Task: estimate the r2SCAN result for the Ta_Nb defect (next to 4 C and 2 N) in monoclinic Ti3NbC2N2 (Pm, monoclinic) (substituted fraction x = 1/4).
Answer: length of lattice vector a 6.120 angstrom, cell length b 4.325 angstrom, unit-cell edge length c 6.844 angstrom, doped-site bond distance d_avg, averaged over the 6 nearest neighbours 2.164 angstrom and lattice volume change on a per-atom basis -0.061 %

Q: What does r²SCAN+D3(BJ) give for monoclinic Hf2ZrSn2S10 (Cm, monoclinic)?
A: The electron effective mass is 0.55 m_e.